Relaxed structures from a DFT study of a C vacancy near the interface of nitrided SiO2 on the polar faces of 4H-SiC

They can include metastable forms and reference structures, such as a clean host or a free molecule. Learned potentials proposed many of the starting structures, and made any amorphous part.

A periodic cell (C165H6N26O124Si244, charge +2), relaxed in HSE06:
565
Lattice="10.6704 11.089 0 -11.524 11.089 0 -0.4669 -0.38 26.8402" pbc="T T T"
C -3.535 11.802 0.551
C 7.562 11.784 0.564
C 3.351 7.272 0.737
C 0.232 7.939 0.697
C -9.492 13.147 0.727
C 1.605 13.148 0.727
C 2.863 18.376 0.699
C -0.222 19.034 0.692
C -0.964 2.941 0.815
C -4.755 6.514 0.762
C -1.398 14.036 0.816
C 1.226 5.059 0.887
N -2.713 8.789 0.906
N 8.342 8.758 0.91
N 5.423 9.522 0.905
N -5.687 9.566 0.886
N -0.549 10.972 0.915
N 10.54 10.964 0.916
N -6.515 12.473 0.933
N 4.584 12.453 0.949
C 0.777 16.15 0.878
N -1.84 5.825 1.024
O 6.337 6.601 0.978
N -8.645 10.248 0.96
N 2.462 10.241 0.961
N 6.671 14.694 0.993
N -4.437 14.751 0.969
N -7.302 15.408 0.978
N 3.766 15.37 0.993
N -2.335 16.93 1.016
Si -6.067 7.851 1.3
Si -1.043 9.288 1.315
Si -3.99 10.006 1.274
Si 7.109 10.018 1.296
Si -1.792 12.224 1.327
Si 9.304 12.225 1.332
Si 1.572 19.637 1.349
Si -1.473 20.373 1.316
Si 0.765 3.331 1.447
Si -3.047 7.077 1.421
Si 5.024 7.878 1.407
Si 2.008 8.553 1.371
Si -6.955 10.751 1.38
Si 4.135 10.761 1.399
Si -9.944 11.405 1.385
Si 1.151 11.415 1.38
Si -4.845 12.989 1.358
Si 6.258 12.993 1.377
Si -7.761 13.669 1.377
Si 3.335 13.677 1.386
Si 0.34 14.421 1.444
Si 2.518 16.606 1.443
Si -2.321 4.138 1.454
Si 2.94 5.518 1.469
Si -0.158 6.249 1.492
Si -2.74 15.228 1.46
Si -5.69 15.835 1.49
Si 5.416 15.867 1.455
Si -0.594 17.346 1.482
Si -3.476 18.185 1.458
C -6.104 7.776 3.209
C -0.967 9.239 3.221
C -3.966 10.034 3.194
C 7.131 10.035 3.208
C -1.838 12.224 3.223
C 9.258 12.226 3.228
C -4.81 12.96 3.241
C 1.565 19.587 3.238
C -1.403 20.328 3.218
C 0.748 3.336 3.307
C -2.265 4.091 3.314
C 2.885 5.568 3.319
C -0.117 6.29 3.335
C -3.117 7.06 3.29
C 4.993 7.784 3.255
C 1.998 8.498 3.252
C -6.953 10.739 3.258
C 4.146 10.734 3.272
C -9.946 11.47 3.263
C 1.156 11.467 3.262
C 6.285 12.948 3.26
C -7.809 13.692 3.261
C 3.288 13.681 3.273
C 0.32 14.423 3.304
C -2.694 15.181 3.313
C -5.664 15.946 3.31
C 5.429 15.92 3.315
C 2.454 16.654 3.305
C -0.556 17.377 3.324
C -3.56 18.151 3.297
Si 0.3 1.607 3.901
Si 2.449 3.83 3.933
Si -0.552 4.563 3.94
Si -3.542 5.333 3.936
Si 4.574 6.071 3.946
Si 1.585 6.79 3.934
Si -1.409 7.541 3.921
Si -4.399 8.3 3.872
Si 6.703 8.316 3.907
Si -7.386 9.007 3.876
Si 3.699 9.022 3.906
Si 0.72 9.742 3.892
Si -2.257 10.487 3.857
Si 8.842 10.495 3.866
Si -5.245 11.233 3.886
Si 5.851 11.24 3.905
Si -8.236 11.96 3.901
Si 2.86 11.965 3.911
Si -0.124 12.694 3.898
Si -3.112 13.441 3.903
Si 7.981 13.447 3.907
Si -6.098 14.178 3.908
Si 5.001 14.184 3.915
Si 2.029 14.92 3.927
Si -0.972 15.649 3.938
Si 4.156 17.155 3.918
Si 1.164 17.877 3.918
Si -1.83 18.632 3.923
Si 0.297 20.828 3.886
Si -3.957 16.421 3.95
C 0.3 1.61 5.785
C 2.448 3.837 5.806
C -0.548 4.572 5.811
C -3.541 5.328 5.81
C 4.581 6.066 5.812
C 1.588 6.794 5.812
C -1.41 7.54 5.8
C -4.403 8.287 5.774
C 6.696 8.288 5.792
C -7.387 9.008 5.776
C 3.71 9.008 5.795
C 0.727 9.738 5.781
C -2.26 10.482 5.757
C 8.836 10.483 5.763
C -5.247 11.233 5.78
C 5.849 11.23 5.795
C -8.233 11.968 5.788
C 2.864 11.964 5.797
C -0.126 12.698 5.783
C -3.111 13.443 5.787
C 7.985 13.443 5.792
C -6.09 14.191 5.787
C 5.006 14.185 5.797
C 2.021 14.925 5.803
C -0.975 15.66 5.808
C -3.967 16.417 5.814
C 4.152 17.156 5.798
C 1.158 17.882 5.801
C -1.84 18.629 5.798
C 0.299 20.827 5.776
Si 0.734 3.337 6.418
Si -2.265 4.088 6.415
Si 2.873 5.565 6.431
Si -0.131 6.307 6.421
Si -3.12 7.053 6.425
Si -6.103 7.787 6.423
Si 4.994 7.789 6.439
Si 2.004 8.516 6.439
Si -0.981 9.26 6.42
Si -3.968 10.001 6.409
Si 7.131 10.007 6.424
Si -6.955 10.732 6.415
Si 4.141 10.736 6.43
Si -9.943 11.462 6.403
Si 1.155 11.461 6.408
Si -1.832 12.199 6.399
Si 9.263 12.203 6.403
Si -4.815 12.951 6.42
Si 6.281 12.954 6.428
Si -7.797 13.692 6.417
Si 3.302 13.693 6.42
Si 0.311 14.425 6.416
Si -2.688 15.173 6.416
Si -5.671 15.915 6.437
Si 5.425 15.916 6.429
Si 2.45 16.654 6.421
Si -0.554 17.394 6.418
Si -3.543 18.142 6.436
Si 1.581 19.604 6.427
Si -1.406 20.351 6.42
C -1.407 1.106 8.275
C 0.737 3.339 8.292
C -2.27 4.092 8.282
C -5.25 4.824 8.312
C 2.878 5.565 8.3
C -0.134 6.312 8.291
C -3.117 7.048 8.312
C -6.105 7.78 8.309
C 4.992 7.78 8.319
C -9.091 8.513 8.319
C 2.005 8.514 8.328
C -0.978 9.263 8.307
C -3.971 9.998 8.298
C 7.128 9.998 8.308
C -6.957 10.73 8.306
C 4.14 10.73 8.318
C -9.939 11.455 8.277
C 1.158 11.456 8.281
C -1.834 12.195 8.272
C -4.818 12.955 8.303
C 6.28 12.955 8.311
C -7.789 13.696 8.289
C 3.307 13.695 8.293
C 0.31 14.428 8.291
C -2.696 15.18 8.28
C -5.675 15.913 8.315
C 2.452 16.654 8.294
C -0.56 17.401 8.287
C -3.542 18.136 8.318
C -1.405 20.351 8.306
Si -1.005 2.841 8.868
Si -3.966 3.597 8.94
Si 1.163 5.099 8.894
Si -1.83 5.808 8.936
Si -4.825 6.549 8.946
Si -2.685 8.775 8.94
Si -5.677 9.497 8.945
Si -11.639 10.986 8.937
Si -0.543 10.986 8.938
Si -3.537 11.72 8.933
Si 7.561 11.723 8.94
Si -6.526 12.456 8.938
Si 4.571 12.459 8.945
Si -9.488 13.169 8.887
Si 1.61 13.169 8.889
Si -1.43 13.928 8.867
Si -4.391 14.683 8.939
Si 0.738 16.188 8.891
Si -2.254 16.895 8.937
Si -3.11 19.865 8.945
Si -7.808 7.281 8.957
Si 3.287 7.282 8.965
Si 0.29 8.024 8.957
Si 5.421 9.499 8.955
Si -8.667 10.237 8.953
Si 2.429 10.239 8.961
Si -7.38 15.418 8.954
Si 3.718 15.419 8.951
Si -5.251 17.638 8.952
Si -0.134 19.113 8.953
C -1.012 2.837 10.712
C -9.477 13.157 10.743
C 1.62 13.158 10.745
C -1.439 13.926 10.711
C 0.739 16.2 10.747
C -3.958 3.6 10.829
C 1.166 5.111 10.75
C -1.825 5.803 10.833
C -4.822 6.547 10.837
C -2.683 8.782 10.829
C -5.683 9.485 10.84
C 5.414 9.486 10.848
C -11.633 10.994 10.836
C -0.535 10.994 10.838
C -3.535 11.725 10.825
C 7.562 11.725 10.831
C -6.531 12.457 10.828
C 4.566 12.458 10.834
C -4.385 14.688 10.827
C -2.251 16.891 10.832
C -5.248 17.636 10.841
C -3.109 19.871 10.833
C -7.817 7.272 10.859
C 3.28 7.272 10.865
C 0.279 8.02 10.86
C -8.674 10.23 10.86
C 2.423 10.231 10.866
C -7.376 15.419 10.855
C 3.721 15.42 10.855
C -0.148 19.108 10.857
Si 0.732 3.336 11.141
Si 0.306 14.426 11.14
Si -1.388 1.146 11.435
Si -2.231 4.066 11.438
Si -3.107 7.05 11.434
Si -3.978 10.002 11.449
Si -1.815 12.235 11.434
Si -4.824 12.963 11.436
Si 6.273 12.965 11.441
Si -2.657 15.154 11.437
Si -3.533 18.139 11.436
Si -5.232 4.825 11.478
Si 2.844 5.542 11.492
Si -0.122 6.278 11.49
Si -6.111 7.753 11.491
Si 4.986 7.753 11.496
Si -9.113 8.497 11.483
Si 1.983 8.498 11.488
Si -0.98 9.283 11.475
Si 7.119 10.003 11.455
Si -6.957 10.727 11.456
Si 4.139 10.729 11.463
Si -9.934 11.485 11.5
Si 1.162 11.487 11.504
Si -7.82 13.691 11.459
Si 3.278 13.692 11.462
Si -5.658 15.912 11.479
Si 2.418 16.632 11.489
Si -0.547 17.367 11.488
Si -1.405 20.372 11.475
C 0.734 3.33 12.863
C 0.307 14.42 12.862
C -1.37 1.173 13.331
C -3.099 7.061 13.296
C -3.988 10.012 13.332
C 7.109 10.012 13.337
C -6.962 10.713 13.342
C 4.136 10.714 13.35
C -1.798 12.263 13.329
C -4.841 12.975 13.302
C 6.257 12.976 13.307
C -3.525 18.15 13.297
C -2.194 4.052 13.353
C -5.191 4.834 13.39
C 2.824 5.503 13.426
C -0.129 6.253 13.44
C -6.129 7.723 13.41
C 4.968 7.723 13.414
C -9.131 8.486 13.366
C 1.966 8.487 13.37
C -0.987 9.315 13.382
C -7.837 13.703 13.363
C 3.26 13.704 13.367
C -2.621 15.141 13.351
C -5.619 15.921 13.39
C 2.398 16.592 13.424
C -0.556 17.342 13.438
C -1.413 20.403 13.381
C -9.934 11.507 13.483
C 1.164 11.509 13.488
Si 0.358 1.842 13.886
Si -2.69 2.36 13.921
Si 2.21 3.736 13.879
Si -0.373 4.383 13.891
Si -3.432 5.334 13.919
Si -7.415 8.984 13.921
Si 3.682 8.985 13.926
Si -2.297 10.557 13.939
Si 8.803 10.557 13.939
Si -5.27 11.251 13.933
Si 5.828 11.254 13.941
Si -0.07 12.932 13.887
Si -3.119 13.448 13.918
Si 1.783 14.827 13.879
Si -0.8 15.473 13.89
Si -3.859 16.422 13.918
Si -1.421 7.585 13.953
Si -4.399 8.267 13.963
Si 6.699 8.267 13.966
Si -8.192 11.978 13.992
Si 2.907 11.981 14.001
Si -6.104 14.217 13.981
Si 4.994 14.22 13.986
Si -1.847 18.674 13.953
Si -6.545 5.963 14.052
Si 4.551 5.962 14.052
Si 1.565 6.735 14.078
Si -10.381 9.745 14.062
Si 0.715 9.747 14.063
Si 1.139 17.823 14.075
C 0.735 3.3 15.175
C 0.306 14.391 15.175
H -4.385 8.266 15.442
H 6.713 8.263 15.446
O -3.137 5.458 15.531
O -7.614 8.945 15.543
O 3.482 8.946 15.547
O -3.566 16.546 15.531
O -2.707 2.191 15.559
O -2.551 10.742 15.572
O 8.551 10.739 15.573
O -7.889 12.058 15.613
O 3.215 12.063 15.623
O -3.14 13.282 15.556
O 4.553 5.672 15.692
N -1.592 7.779 15.667
N -5.226 11.5 15.675
N 5.874 11.505 15.683
N -6.152 14.19 15.743
N 4.948 14.196 15.747
O 4.128 16.766 15.693
N -2.019 18.867 15.667
N 0.73 9.431 15.809
N 0.307 20.517 15.807
N 1.632 6.803 15.857
N 1.205 17.887 15.853
Si -3.607 11.847 16.179
Si 7.496 11.845 16.181
H 0.718 3.27 16.263
Si -8.968 8.44 16.276
Si 2.125 8.446 16.278
Si -6.472 12.549 16.271
Si 4.631 12.56 16.284
H 0.29 14.363 16.262
Si -2.105 6.321 16.426
Si -2.528 17.407 16.421
O -0.732 5.447 16.691
Si -0.621 8.778 16.692
Si -6.511 15.578 16.724
Si 4.591 15.586 16.729
O -1.158 16.533 16.686
Si -1.043 19.865 16.692
Si 0.612 6.264 17.166
Si 0.186 17.348 17.165
O -4.965 5.169 17.71
O 0.028 7.686 17.719
O -5.403 16.253 17.713
O -0.398 18.77 17.717
O -2.863 6.76 17.755
O -8.517 8.432 17.805
O 2.574 8.451 17.809
O -1.321 9.697 17.826
O 7.495 11.946 17.762
O -3.62 11.96 17.76
O -7.603 15.012 17.828
O 3.504 15.023 17.837
O -3.287 17.836 17.755
O -1.736 20.783 17.83
O -6.636 12.587 17.886
O 4.479 12.608 17.901
Si -4.208 6.334 18.526
Si -4.642 17.425 18.511
O 1.164 5.665 18.596
O 0.727 16.744 18.597
O -5.125 7.657 18.71
O 5.971 7.664 18.688
Si -7.542 13.656 18.721
Si 3.578 13.678 18.747
O -0.129 11.744 18.825
O 0.255 0.666 18.855
O -9.025 13.073 18.953
O 2.097 13.082 18.972
Si -1.078 10.482 19.209
Si -1.52 21.557 19.224
Si -8.635 8.857 19.339
Si 2.464 8.862 19.346
O -5.053 10.322 19.314
O 6.018 10.329 19.31
Si -3.901 11.463 19.256
Si 7.192 11.454 19.254
O -9.048 10.418 19.368
O 2.087 10.429 19.405
Si -9.816 11.829 19.567
Si 1.305 11.836 19.573
Si -5.564 8.828 19.735
Si 5.529 8.829 19.718
O 8.555 10.802 19.783
O -2.511 10.867 19.777
O -3.64 5.79 19.934
O -4.088 16.899 19.937
Si 0.686 6.384 20.004
O 3.943 8.749 19.975
O -7.155 8.785 19.967
Si 0.263 17.464 20.01
O -0.939 6.183 20.132
O 1.426 7.845 20.082
O -4.134 12.803 20.135
O 6.984 12.791 20.132
O -1.378 17.288 20.125
O 1.003 18.924 20.079
O -6.904 13.84 20.191
O 4.205 13.877 20.218
O -0.38 9.824 20.56
O -0.811 20.911 20.575
Si -2.28 5.481 20.749
Si -2.714 16.588 20.727
O -2.161 3.852 20.858
O -2.62 14.965 20.862
O 6.199 8.446 21.138
O -4.905 8.453 21.155
O -10.093 11.956 21.175
O 0.988 11.966 21.173
Si -3.176 2.675 21.329
Si -3.62 13.774 21.329
O 1.224 5.686 21.385
O 0.766 16.752 21.385
Si -6.398 13.628 21.693
Si 4.709 13.691 21.732
Si -10.877 10.68 21.831
Si 0.204 10.689 21.82
O -5.006 14.439 21.896
O 6.131 14.449 21.895
O -2.497 6.073 22.231
O 7.675 10.321 22.204
O -3.484 10.4 22.162
O -6.09 12.111 22.159
O 5.019 12.149 22.163
O -2.954 17.191 22.217
O -2.469 1.784 22.49
Si -4.478 9.185 22.506
Si 6.595 9.183 22.495
O -2.895 12.912 22.494
O -7.56 14.151 22.695
O -0.545 0.056 22.797
O -9.824 9.911 22.799
O 1.257 9.92 22.798
O -0.996 11.146 22.776
O 3.575 14.187 22.755
Si 1.302 5.748 22.979
Si -2.555 11.408 22.995
Si 8.565 11.389 23.017
Si 0.883 16.858 22.984
O -5.745 9.791 23.303
O 5.328 9.809 23.264
O -3.73 8.127 23.421
O 1.791 4.296 23.477
Si -3.339 6.578 23.489
O 2.462 6.783 23.489
O 7.194 8.055 23.458
Si 4.867 11.329 23.542
O 1.428 15.45 23.523
Si -3.719 17.684 23.504
O 1.917 17.999 23.455
Si -6.229 11.298 23.554
O -4.667 5.679 23.695
O -0.507 17.185 23.746
O -0.032 6.145 23.773
O -4.994 16.645 23.816
Si 3.102 3.528 23.946
O -7.79 11.291 23.895
O 3.31 11.294 23.889
Si 2.774 14.74 24.028
Si 2.034 10.368 24.146
Si -9.054 10.336 24.162
Si 5.108 5.785 24.379
O -2.902 11.106 24.566
O 8.202 11.094 24.586
O 4.161 4.593 24.689
O -6.501 7.295 24.676
O 4.642 7.25 24.697
Si -5.788 5.847 24.834
O -2.421 6.536 24.803
Si -8.093 7.506 24.792
Si 2.989 7.511 24.819
O 5.723 11.945 24.79
O -5.379 11.97 24.782
O 3.786 15.755 24.776
O -2.846 17.659 24.827
O -8.521 9.038 24.931
O 2.579 9.032 24.888
Si -0.944 6.048 25.113
O -10.016 11.188 25.14
O 1.096 11.216 25.14
O -8.899 13.575 25.055
O 2.223 13.621 25.064
Si -1.356 17.133 25.112
O -0.059 2.139 25.228
O -0.47 13.258 25.232
O -2.819 2.362 25.366
O -3.248 13.459 25.365
O -1.083 4.463 25.469
Si -3.916 11.954 25.512
Si 7.183 11.951 25.523
O -1.564 15.566 25.492
Si 1.401 1.609 25.699
Si 1.009 12.743 25.69
Si -1.359 2.909 25.838
Si -1.784 13.997 25.839
O -0.249 7.131 26.145
O 2.125 17.792 26.136
O -0.704 18.23 26.141
O -4.981 5.868 26.226
O 2.639 6.707 26.171
H 0.799 4.682 26.638
H 0.362 15.77 26.63
